DFT results

TiMnCo2 [P4/mmm] | PBEsol | Drude plasma energy ħω_p in the majority-spin channel 2.6 eV | majority-spin DOS at EF 0.28 per eV per atom | λep for majority-spin carriers 0.19 | λtr (majority spin) 0.20 | ħω_p (minority spin) 2.3 eV | minority-spin density of states at the Fermi level 0.11 per eV per atom
La₂BiO₅ [P2₁/c] | HSE06 with spin–orbit coupling | S (undoped, highest-σ direction, 300 K) -24 μV/K | S (undoped, highest-σ direction, 600 K) -19 μV/K | S (undoped, highest-σ direction, 900 K) -21 μV/K | undoped Seebeck coefficient along the second-best conducting direction at 300 K 77 μV/K | undoped Seebeck coefficient along the second-best conducting direction at 600 K 68 μV/K | undoped Seebeck coefficient along the second-best conducting direction at 900 K 68 μV/K
Al2TeS2 [I41md], electrons | HSE06 with spin–orbit coupling | maximum power factor divided by relaxation time at 300 K 20 ×10¹⁰ W/(m K² s) | maximum power factor divided by relaxation time at 600 K 42 ×10¹⁰ W/(m K² s) | maximum power factor divided by relaxation time at 900 K 54 ×10¹⁰ W/(m K² s)
Ba₃MgGe₂ [Ibam], electrons as charge carriers | HSE06 with spin–orbit coupling | thermopower at 300 K for a doping level of 1e+18 cm⁻³ -364 μV/K | thermopower at 300 K for a doping level of 1e+19 cm⁻³ -180 μV/K | thermopower at 300 K for a doping level of 1e+20 cm⁻³ -70 μV/K | thermopower at 300 K for a doping level of 1e+21 cm⁻³ -56 μV/K
YAlTeO₆ [P3̄1c] | r2SCAN | energy above the hull (EAH) 0.0 meV per atom | E_coh per atom 5.60 eV per atom | volumetric mass density 5.28 g/cc | DFT+SOC formation energy -2.588 eV per atom
elpasolite Cs₂NaScF₆ [Fm3̄m], at T = 300 K | r2SCAN | ω at 50% κph accumulation 33 cm⁻¹ | ω at 90% κph accumulation 136 cm⁻¹
tetragonal La2CoO4 [I4/mmm] | r2SCAN+U | total magnetic moment per atom 0.00 μB per atom
SrIr₂P₂ [P3₂21] | r2SCAN | position of the strongest infrared absorption band 342 cm⁻¹ | integrated intensity of the strongest infrared absorption band 1210 km/mol | sum of IR intensities 4350 km/mol | highest polar LO phonon frequency 492 cm⁻¹